Computed values

| Compound | System | Method | Remark | C-H distance in the transition state (breaking bond) [Å] | Magnitude of the transition state's imaginary frequency (rigid slab) [cm-1] | Net Bader charge on the adsorbate in the transition state [e] | Zero-point correction to the forward barrier [eV] |
|---|---|---|---|---|---|---|---|
| the reaction Ir(EtCp)(chd)* → Ir(cyclo[C(CHCH3)CHCHCHCH])(chd)* + H* on Ir(111) precovered with 5.6 NH per nm² | 1.61 nm² cell, chd: 1,3-cyclohexadiene | rev-vdW-DF2 | the barrier may be too high, as the path starts above the reactants' lowest state; counts from the reactant's rearranged layer; the top may be too high, as its layer is in a higher form than the reactant's; the search may have missed a lower arrangement of the layer | 1.57 | 873 | -0.02 | -0.15 |